First-principles data

Task: estimate the r2SCAN+rVV10//rev-vdW-DF2 result for the splitting of adsorbed SiHF2 into adsorbed SiHF and one fluorine adatom on the silicon-terminated (10-11) plane of hexagonal MoSi2 (remark: not checked against measurements; the surface itself rearranges; a pose with a barely broken bond is lower).
Answer: reaction energy for separately adsorbed reactants and products -0.07 eV

Task: estimate the RPBE//rev-vdW-DF2 result for the reaction AlH2(N(CH3)3)* → AlH2* + N(CH3)3* on Ir(111) (remark: this method puts whole depositions too far uphill; a bond is so stretched that an adsorbate may be little more than its pieces).
Answer: reaction energy for separately adsorbed reactants and products 0.79 eV